crystal & symmetry & functional & result \\
\hline
MgMoO$_6$Po & P2$_1$2$_1$2, #18 & r2SCAN+rVV10 & nearest-neighbour bond length d(Mo–O) 1.73 Å; nearest-neighbour bond length d(Po–O) 2.01 Å; nearest-neighbour bond length d(Mg–O) 2.05 Å \\
calcium silver germanide (Ca$_2$Ag$_3$Ge$_2$) & C2/m, #12 & r2SCAN meta-GGA & nearest-neighbour bond length d(Ag–Ge) 2.71 Å; nearest-neighbour bond length d(Ca–Ge) 3.06 Å \\